DFT results

## h-BN (P6<sub>3</sub>/mmc, #194), substitutional Mg impurity at the B site, at the measured lattice, charge 0, spin 1/2, about C1 symmetry, nucleus: Mg with 4 N at 1.90 to 2.17 Å, part of the defect, 1.99 Å from the atom with the most spin
r²SCAN on HSE06 geometries results
e²qQ/h for ²⁵Mg: 10.4 MHz
Voronoi spin population of the atom: 0.003 electrons

## Ru(0001) with a (2×2) O adlayer at quarter-monolayer coverage in hcp hollows, band of the rock of CH3 bonded to Al and Ru (the higher in wavenumber of 2 such; one mode per cell) at the reacting site after the step AlMe3 → AlMe2* + Me*, cell area 1.0 nm²
r²SCAN+rVV10 results
remark: not checked against measurements; the product may have lower forms
IR intensity per cell with the field normal to the surface: 0.0 km/mol